DFT results

Task: estimate the LAK on r²SCAN geometries result for an O atom (bonded to 2 In and 1 Zn at 1.94 to 2.08 Å) in InGaZnO4 (amorphous, low density, 5.24 g/cm³) (pristine, quenched model 7) (remark: such values missed their lab check; a learned potential made the glass).
Answer: ¹⁷O C_Q 4.70 MHz